Calculated properties

Ag4KCs3F12 (P422); LAK (remark: doubtful: it includes the strain energy of another functional's geometry); energy of mixing from CsAgF3 and KAgF3 in the I4/mcm structure 1.115 meV/atom